Simulation summary

one-shot HSE06 on r²SCAN+rVV10 orbitals and geometries predicts that an unsupported orthorhombic GeO2(100) film (α-PbO2 type, Pbcn, 2 cation layers) (hkl relative to a 4.3 Å × 5.3 Å × 4.8 Å cell, unpassivated) (remark: not checked against measurements; the film left that phase as it relaxed, and what it became depends on the search; the k-mesh can miss a band edge) has an IP (average of both sides) of 9.36 eV, an electron affinity E_vac − E_C (avg. of both sides) of 5.40 eV and a theoretical E_gap (counting any surface states) of 3.96 eV.
HSE06 on r²SCAN+rVV10 geometries gives a freestanding (0001)-oriented film of wurtzite AlN (P63mc, 6 cation layers thick) (2×2 cell, with 1 × (F⁻ added on the positive face and H⁺ added on the negative face) per 33 Å² cell, faces named by its polarization as cut) (remark: not checked against measurements; the film left that phase as it relaxed, and what it became depends on the search; sensitive to the arrangement of H; the k-mesh can miss a band edge) an ionisation energy E_I on the P+ side of 8.31 eV, an ionization energy of the negative polar surface of 4.39 eV, a depth of the conduction band minimum below the vacuum level of the positive polar face of 5.10 eV, an electron affinity of the negative polar surface of 1.18 eV and a theoretical E_gap (counting any surface states) of 3.21 eV.
r²SCAN+rVV10 gives an isolated slab with 6 metal-atom layers built from bulk P21/c Hf0.5Zr0.5O2 in the (-111) orientation (2 H2O adsorbed on each side of the slab per 44 Å² cell, alternating Hf and Zr cation planes) (remark: not checked against measurements; sensitive to the arrangement of H; the k-mesh can miss a band edge) an IE (higher-E_vac face) of 6.58 eV, an ionisation potential referenced to the lower of the two faces' vacuum levels of 6.54 eV, an electron affinity of the surface with the higher vacuum level of 2.27 eV, a lower-vacuum-level-side electron affinity of 2.23 eV and a theoretical E_gap (counting any surface states) of 4.31 eV.
one-shot HSE06 on r²SCAN+rVV10 orbitals and geometries gives a vacuum-separated ZrO2 (101) slab containing 6 cation planes and constructed from the tetragonal structure (space group P42/nmc) (indexed on a 3.6 × 3.6 × 5.2 Å cell, bare, doped with 1 Nb for Zr and 1 N for O per 45 Å² cell, dopants in the middle layers) (remark: not checked against measurements; the k-mesh can miss a band edge) an IE (higher-E_vac face) of 7.85 eV, an ionisation potential referenced to the lower of the two faces' vacuum levels of 7.79 eV, an electron affinity of the surface with the higher vacuum level of 2.94 eV, a lower-vacuum-level-side electron affinity of 2.87 eV and a theoretical E_gap (counting any surface states) of 4.91 eV.